r2SCAN + SOC run on Ba3SbBO3 (P63/mmc) finished: intrinsic carrier conc. (T = 900 K) = 4.5e+15 cm^-3
r2SCAN + SOC run on NaCl-type BiSc (remark: The undoped crystal's own electrons and holes change the coefficient by 10 μV/K or more up to 10²¹ per cm³ at 300 K, up to 10²¹ at 600 K and up to 10²¹ at 900 K, and the second set's often at heavier doping and lower temperature too. Those values, of which some even have their sign reversed, hang on the overlap, and on giving electrons and holes the same relaxation time. r2SCAN can close a real gap. HSE06 gives these bands no gap) finished: intrinsic carrier conc. (T = 300 K) = 8.7e+20 cm^-3, intrinsic carrier conc. (T = 600 K) = 8.9e+20 cm^-3, intrinsic carrier conc. (T = 900 K) = 9.4e+20 cm^-3